Calculated properties

Compound, System, Functional, Remark, Result
H transfer to the surface (Si₃H₈* → SiH₃SiHSiH₃* + H*) on the Si-terminated Mo₃Si(110) slab with a preadsorbed Br layer of 7.4 atoms nm⁻², 1.35 nm² cell, rev-vdW-DF2, "this method missed its lab check on clean surfaces' barriers; the layer rearranges into a higher form than its reference, and a lower one may exist; the saddle has no imaginary mode on a rigid slab", reverse Ea relative to isolated adsorbed products 0.31 eV
Si₂H₆* dissociation to 2 SiH₃* on Mo(110) pre-covered with 3.6 Br atoms/nm², 1.12 nm² cell, rev-vdW-DF2, "this method missed its lab check on clean surfaces' barriers; an adsorbed state may be short-lived; the barrier may be far too high, as the path may not begin at the reactant's lowest pose; only an estimate, as no saddle converged", reverse Ea relative to isolated adsorbed products 0.78 eV
reaction CO₂* → CO* + O* on Ir(211) precovered with 7.3 CO per nm², 1.09 nm² cell, rev-vdW-DF2, "this method missed its lab check on clean surfaces' barriers; the layer rearranges into a higher form than its reference, and a lower one may exist; the layer has a lower arrangement that the search missed; the barrier may be too high, as the path starts above the reactants' lowest state; counts from the reactant's rearranged layer", reverse Ea relative to isolated adsorbed products 1.58 eV
CH₃CH₂OH* → CH₃CH₂O* + H* on Cp-precovered Rh(111) (1.9 Cp/nm²), 1.57 nm² cell, RPBE//rev-vdW-DF2, -, reverse Ea relative to isolated adsorbed products 0.77 eV
"Si₃H₈_ad → SiH₃SiH₂_ad + SiH₃_ad on I-precovered NbSi₂(101̄2) (Si-term., 5.2 I_ad/nm²)", 1.53 nm² cell, RPBE//rev-vdW-DF2, "the layer rearranges into a higher form than its reference, and a lower one may exist; an adsorbed state may be short-lived; DFT didn't follow the whole path", reverse Ea relative to isolated adsorbed products 2.08 eV
the reaction SiH2Cl2* → SiH2Cl* + Cl* on Co/Si-terminated CoSi(100) precovered with 3.2 Me-amd per nm², "1.56 nm² cell, Me-amd: N,N'-dimethylacetamidinate", RPBE//rev-vdW-DF2, the layer rearranges into a lower form than its reference; the layer has a lower arrangement that the search missed, reverse Ea relative to isolated adsorbed products 1.50 eV
NiCl₂* → NiCl* + Cl* on Ni/Si-terminated NiSi(111) with 5.2 preadsorbed CH₃ per nm², 1.16 nm² cell, rev-vdW-DF2, "this method missed its lab check on clean surfaces' barriers; the barrier may be too high, as the path starts above the reactants' lowest state; the layer rearranges into a higher form than its reference, and a lower one may exist", "reverse Ea relative to isolated adsorbed products 0.81 eV; TS energy vs. gas-phase reactant -2.59 eV; ETS(covered) − ETS(clean), both relative to the gas phase 1.36 eV"
the reaction N2O* → N2* + O* on Ru(0001) precovered with 2.9 tmm per nm², "1.02 nm² cell, tmm: trimethylenemethane", RPBE//rev-vdW-DF2, the saddle has no imaginary mode on a rigid slab; the saddle is mainly another motion than the bond's breaking, "reverse Ea relative to isolated adsorbed products 2.76 eV; TS energy vs. gas-phase reactant 0.61 eV; ETS(covered) − ETS(clean), both relative to the gas phase 0.74 eV"
elementary step SiH₂I₂* → SiH₂I* + I* on tetragonal WSi₂(112) (Si termination) with CH₃ pre-adsorbed at 4.8 per nm², 1.24 nm² cell, optB88-vdW//rev-vdW-DF2, "the same calculation in rev-vdW-DF2 missed its lab check on clean surfaces' barriers; the surface itself rearranges; the barrier may be too high, as the path starts above the reactants' lowest state; the layer rearranges into a higher form than its reference, and a lower one may exist", reverse Ea relative to isolated adsorbed products 1.27 eV
cleavage of adsorbed SiH₂Cl₂ to adsorbed SiHCl₂ plus adsorbed H on Ru/Si-terminated CsCl-type RuSi(110) precovered to 2.1 tmm per nm², "0.97 nm² cell, tmm: trimethylenemethane", optB88-vdW//rev-vdW-DF2, "the same calculation in rev-vdW-DF2 missed its lab check on clean surfaces' barriers; the surface itself rearranges; the layer rearranges into a higher form than its reference, and a lower one may exist", "reverse Ea relative to isolated adsorbed products 0.77 eV; TS energy vs. gas-phase reactant -1.02 eV; ETS(covered) − ETS(clean), both relative to the gas phase 0.21 eV"
the reaction SiH3CH3* → CH3* + SiH3* on Si-terminated CoSi2(111) precovered with 6.3 CH2CHCH2 per nm², 1.12 nm² cell, r²SCAN+rVV10//rev-vdW-DF2, "the same calculation in rev-vdW-DF2 missed its lab check on clean surfaces' barriers; the surface itself rearranges; the layer rearranges into a higher form than its reference, and a lower one may exist; the barrier may be too high, as the path starts above the reactants' lowest state; a structure isn't fully relaxed; the search may have missed a lower arrangement of the layer; the barrier may be too low, as DFT didn't follow the whole path", reverse Ea relative to isolated adsorbed products 2.44 eV
the reaction NiCl2* + H* → NiCl* + HCl* on Ni-terminated δ-Ni2Si(100) (axes b < a < c) precovered with 11.5 H per nm², 1.05 nm² cell, r²SCAN+rVV10//rev-vdW-DF2, "the same calculation in rev-vdW-DF2 missed its lab check on clean surfaces' barriers; an adsorbed state may be short-lived; the layer rearranges into a higher form than its reference, and a lower one may exist; the path's real top is probably higher; only an estimate, as no saddle converged", reverse Ea relative to isolated adsorbed products 0.74 eV